Computed values

Within PET-OMAD-S (machine-learned potential), the (110) surface of Zr3Au (P4/mmm) (4.5 Å film) is found to have a γ_surf of 1.41 J/m2.

The (100) surface of AuAl (Pnma) (6.2 Å film) was studied in DFT-HSE06 (remark: doubtful: it includes the strain energy of another functional's geometry), where its γ_surf equals 1.18 J/m2.

Within HSEsol, the (110) face of tetragonal CuAgScY (P4mm) (t_film = 11.9 Å) (remark: doubtful: it includes the strain energy of another functional's geometry) is found to have a γ_surf of 1.24 J/m2.

The (100) surface of CuAl2AsSe2 (I-4m2) (3.9 Å film) was studied in vdW-DF2 (remark: doubtful: it includes the strain energy of another functional's geometry), where its γ_surf equals 0.44 J/m2.

Within DFT-r2SCAN, the (100) face of monoclinic Au3InSbBi (P21/m) (t_film = 14.8 Å) (remark: doubtful: it includes the strain energy of another functional's geometry) is found to have a γ_surf of 0.36 J/m2.

The (001) face of cubic PtSbAs (P213) (t_film = 9.3 Å) was studied in DFT-r2SCAN, where its γ_surf equals 0.99 J/m2.

The (010) face of monoclinic AlGaInP3 (Cc) (t_film = 11.9 Å) was studied in DFT-r2SCAN, where its γ_surf equals 0.91 J/m2.

The (100) face of tetragonal Cu3Ag (P4/nmm) (t_film = 8.2 Å) was studied in DFT-r2SCAN, where its γ_surf equals 1.48 J/m2.

Within DFT-PBEsol, the (100) face of tetragonal CrW2 (I4/mmm) (t_film = 7.6 Å) is found to have a γ_surf of 3.94 J/m2.

The (110) face of tetragonal ZnCdS2 (I-42d) (t_film = 7.9 Å) was studied in rMS-RPBEl (remark: doubtful: it includes the strain energy of another functional's geometry), where its γ_surf equals 0.29 J/m2.

Within DFT (LDA), the (110) face of tetragonal Al4Ga4Mg5 (I4/m) (t_film = 7.7 Å) (remark: doubtful: it includes the strain energy of another functional's geometry) is found to have a γ_surf of 0.96 J/m2.

The (100) face of tetragonal Rh2LaSi2N (I4/mmm) (t_film = 4.0 Å) was studied in SOGGA (remark: doubtful: it includes the strain energy of another functional's geometry), where its γ_surf equals 1.84 J/m2.

Within DFT-HSE06, the (110) face of tetragonal AlZnTi2 (P4/mmm) (t_film = 5.9 Å) (remark: doubtful: it includes the strain energy of another functional's geometry) is found to have a γ_surf of 1.85 J/m2.

The (001) face of tetragonal Al4NiSc2Si2 (I4/mmm) (t_film = 9.3 Å) was studied in SevenNet-0 (machine-learned potential), where its γ_surf equals 1.09 J/m2.

Within N12-SX, the (11-20) surface of ScInAl (P-6m2) (11.6 Å film) (remark: doubtful: it includes the strain energy of another functional's geometry) is found to have a γ_surf of 1.10 J/m2.

Within MS-B86bl, the (001) face of monoclinic Au6Pd2Ta (C2/m) (t_film = 12.2 Å) (remark: doubtful: it includes the strain energy of another functional's geometry) is found to have a γ_surf of 1.13 J/m2.

The (001) face of cubic AlV4Se8 (F-43m) (t_film = 10.1 Å) was studied in DFT-PBEsol, where its γ_surf equals 0.35 J/m2.

The (010) surface of Ca2Mg3Au2Ga (Cm) (6.5 Å film) was studied in SevenNet-0 (machine-learned potential), where its γ_surf equals 0.63 J/m2.

The (100) face of tetragonal TaZrC2 (P4/nmm) (t_film = 4.8 Å) was studied in PET-MAD-S 1.6 (machine-learned potential), where its γ_surf equals 3.66 J/m2.

The (100) face of tetragonal AuCuCs2Cl6 (I4/mmm) (t_film = 14.2 Å) was studied in DFT-PBEsol, where its γ_surf equals 0.13 J/m2.

The (110) face of tetragonal PdCo5 (P4/mmm) (t_film = 5.4 Å) was studied in DFT-PBEsol, where its γ_surf equals 2.59 J/m2.

Within DFT (LDA), the (010) surface of PbCd2SeTe2 (Cm) (6.8 Å film) (remark: doubtful: it includes the strain energy of another functional's geometry) is found to have a γ_surf of 0.33 J/m2.

The (100) face of orthorhombic GaIn4N5 (Imm2) (t_film = 3.4 Å) was studied in DFT-PBEsol, where its γ_surf equals 1.22 J/m2.

Within DFT-HSE06, the (101) surface of CdS (P42/mnm) (10.7 Å film) is found to have a γ_surf of 0.42 J/m2.

Within MACE-MPA-0 (machine-learned potential), the (10-10) face of hexagonal Al3CuPd2La3 (P-62m) (t_film = 18.8 Å) is found to have a γ_surf of 0.94 J/m2.

The (110) face of tetragonal InCuAg4 (P4/mmm) (t_film = 8.4 Å) was studied in DFT-HSE06 (remark: doubtful: it includes the strain energy of another functional's geometry), where its γ_surf equals 0.79 J/m2.

Within MACE-MPA-0 (machine-learned potential), the (11-20) face of rhombohedral AuMn2C (R-3m) (t_film = 5.8 Å) is found to have a γ_surf of 1.90 J/m2.

The (10-10) face of trigonal Al2MoTi3 (P-3m1) (t_film = 3.9 Å) was studied in DFT-PBEsol, where its γ_surf equals 2.40 J/m2.

Within SevenNet-l3i5 (machine-learned potential), the (110) surface of Sn2OFBr (Cmme) (7.7 Å film) is found to have a γ_surf of 0.15 J/m2.

The (110) face of tetragonal Au8Ge (I4/mmm) (t_film = 18.5 Å) was studied in PET-OMat-S (machine-learned potential), where its γ_surf equals 0.80 J/m2.

Within HSE12s, the (100) surface of LaAg2Zn2 (I4/mmm) (6.4 Å film) (remark: doubtful: it includes the strain energy of another functional's geometry) is found to have a γ_surf of 0.89 J/m2.

The (010) face of monoclinic Cu2GeO3 (Cc) (t_film = 15.9 Å) was studied in DFT-PBEsol, where its γ_surf equals 0.60 J/m2.